Computed values

Crystal  Space group  Functional  Vibrational Helmholtz energy A_vib at 50 K [meV/atom]  Vibrational Helmholtz energy A_vib at 100 K [meV/atom]  Vibrational Helmholtz energy A_vib at 200 K [meV/atom]  Vibrational Helmholtz energy A_vib at 298 K [meV/atom]  Vibrational Helmholtz energy A_vib at 600 K [meV/atom]  Vibrational Helmholtz energy A_vib at 1000 K [meV/atom]
rhombohedral LaSrAsTe  #160  r²SCAN+rVV10  20  14  -13  -51  -212  -487